Crystal; Space group; Case; Method; Remark; Result
Co₂NiGe₃; Pnma; -; DFT-r2SCAN; -; magnetic moment per atom 0.00 μB/atom
RbScHf₂Te₆; P3̄1m; -; r2SCAN+rVV10; -; "ρ 5.42 g/cm3; energy relative to competing phases 12 meV per atom; cohesive energy (E_coh) 4.51 eV per atom"
GeSi₅; Pbam; -; r2SCAN+rVV10; -; bulk modulus 91 GPa
Cs₂₄Sn₇As₂Te₂₂Se; P1; ISPIN = 1; HSEsol; -; V/N 45.1 Å³ per atom
Sr₂InTaO₆; P2₁/c; interstitial hydrogen atom; DFT-r2SCAN; -; "H–host binding energy for a single guest atom -2.87 eV; relaxation volume Ω_rel of an interstitial hydrogen atom 5.9 Å3; ΔM_tot of the cell on adding one H atom 1 Bohr magnetons"
CsCuS₄; P2₁2₁2₁; -; DFT-r2SCAN; -; magnetic moment per atom 0.00 μB/atom
RhTi₃Se₆; P3̄1m; -; DFT-r2SCAN; -; "ρ 6.02 g/cm3; energy relative to competing phases 14 meV per atom; cohesive energy (E_coh) 4.63 eV per atom; density of states at the Fermi level 0.49 per eV per atom"
CuTa₁₂Mo₁₁O₄₈; C2; -; PBE0; the magnetic order is undecided; "maximum on-site magnetic moment 1.64 Bohr magnetons; J_s 0.04 T; energy gain of the FM state over the most stable alternative spin configuration -104 meV per magnetic atom"
LaYSe₃(001) surface; Fddd; -; r2SCAN+rVV10; -; surface energy 0.56 J/m^2
NaAgAl₂O₄(010) surface; Pc; -; DFT-r2SCAN; -; ionization potential 4.94 eV
HfTcSi₂(110) surface; Pbam; -; DFT-r2SCAN; -; work function 4.16 eV
OsBeSi; P3112; -; DFT-r2SCAN; -; bulk modulus 259 GPa